Computed values

formula; symmetry; case; functional; remark; result; observed
monoclinic O₉V₂Zn₄; P2₁, No. 4; -; DFT (r2SCAN); without LO-TO splitting; highest phonon wavenumber at q = 0 (without LO–TO splitting) 971 cm^-1; -
Pr6IrO12; R-3; -; Meep, on r²SCAN with the gap of HSE06; -; "wire-grid polarizer extinction ratio at 193 nm 21.3 dB; TM transmittance of the wire-grid polarizer at 193 nm 28 %"; -
La4Zn2O; I4/mmm; -; DFT (r2SCAN); -; "plasma energy ħω_p (r2SCAN) 2.42 eV; ρ(300 K) for 8 nm × 8 nm wire from r2SCAN 82.5 micro-ohm cm; r2SCAN electron-phonon resistivity at 77 K in the Ziman approximation 10.47 micro-ohm cm; r2SCAN Drude scattering time τ at 300 K 15.9 fs; phonon-limited temperature coefficient of resistivity α (300 K) 0.349 % per K; maximum-to-minimum directional resistivity ratio from the r²SCAN functional 1.12"; -
orthorhombic Na₂Se₃Si; Cmc2₁, No. 36; -; hybrid DFT (HSE06); -; calculated minimum direct band gap 3.37 eV; -
orthorhombic O₂Si; P2₁2₁2₁, No. 19; -; DFT (r2SCAN); -; "theoretical density 2.22 g cm⁻³; decomposition energy ΔEd (compound minus competing phases) 10 meV per atom; cohesive energy of the solid 6.46 eV/atom"; "O2Si (hexagonal quartz-like): density 2.65 g/cm³; O2Si (phase not stated): cohesive energy 6.25 eV per atom (from heats of formation and atomization)"
chalcopyrite AgInSe₂; -; -; a fit to the RPA's screening (on r²SCAN's bands); -; screening parameter 1.17 Å⁻¹; -
orthorhombic Ba₄CaMg₃; Pmmm, No. 47; -; DFT (r2SCAN); -; net magnetization 0.00 Bohr magnetons per atom; -
monoclinic Cu₂Fe₂Ge₄O₁₃; P2₁/m, No. 11; -; r²SCAN+U; -; "shear modulus 47 GPa; elastic modulus 122 GPa"; -
orthorhombic Co₄P₄Sc₃; Immm, No. 71; gap: HSE06; Meep, on r²SCAN; -; "mask's best-focus shift between two pitches 5.9 nm; image contrast of the mask's dense lines 96.6 %"; -
rhombohedral Ga₂Y₂Zn₁₅; R3̄m, No. 166; -; DFT (r2SCAN); -; net magnetization 0.00 Bohr magnetons per atom; -
CsK2Sc(PO4)2; P-3m1; temperature: 300; Boltzmann equation in the hybrid HSE06; -; HSE06-BTE average phonon linewidth normalized by frequency at 300 K 9.31 %; -
monoclinic F₃LiOV; P2₁, No. 4; -; Boltzmann equation in r²SCAN+U; -; "off-diagonal share of the phonon thermal conductivity at 300 K in an r2SCAN+U BTE calculation 20.00 %; r2SCAN+U BTE mode-averaged phonon linewidth normalized by frequency at 300 K 6.50 %"; -